CdCN₂ (R3̄m, rhombohedral) (+0.75% axial strain in the [112̄0] direction) was studied in r²SCAN (remark: without LO-TO splitting), where its top zone-centre optical mode equals 2039 cm-1.
Be₂CuAlTe₄ (I4̄2m, tetragonal) (4.5 GPa) was studied in PBEsol (remark: without LO-TO splitting), where its top zone-centre optical mode equals 509 cm-1.
Sn₃Ge₂ (Imm2, orthorhombic) was studied in PET-OMat-S (machine-learned potential) (remark: without LO-TO splitting), where its top zone-centre optical mode equals 219 cm-1.
Within r²SCAN, Hf2MoN3 (Immm) (remark: without LO-TO splitting) is found to have a top zone-centre optical mode of 563 cm-1.
NbAl3 (Pm-3m) was studied in HSE06 (remark: without LO-TO splitting), where its top zone-centre optical mode equals 349 cm-1.
Ge₁₃C (I4̄m2, tetragonal) was studied in PET-OMAD-S (machine-learned potential) (remark: without LO-TO splitting), where its top zone-centre optical mode equals 474 cm-1.
Sn₇S₂Se₂Te₃ (C2/m, monoclinic) was studied in r²SCAN (remark: without LO-TO splitting), where its top zone-centre optical mode equals 177 cm-1.
Zr₃Ir₂RhAl₃ (P6̄2m, hexagonal) was studied in PBEsol (remark: without LO-TO splitting), where its top zone-centre optical mode equals 338 cm-1.
When BeO (bromellite, P63mc) is measured, the highest zone-centre phonon is 1097 cm⁻¹ (Raman). BeO (F-43m) was studied in PBEsol (remark: without LO-TO splitting), where its top zone-centre optical mode equals 719 cm-1.
Within r²SCAN, ZrNiCuSi₂ (I4̄m2, tetragonal) (-1.2% axial strain in the [100] direction) (remark: without LO-TO splitting) is found to have a top zone-centre optical mode of 508 cm-1.
KMnF₂Cl₂ (P4/mmm, tetragonal) was studied in r²SCAN (remark: without LO-TO splitting), where its top zone-centre optical mode equals 488 cm-1.
Within HSE06, Nb₅V (Cmmm, orthorhombic) (remark: without LO-TO splitting) is found to have a top zone-centre optical mode of 249 cm-1.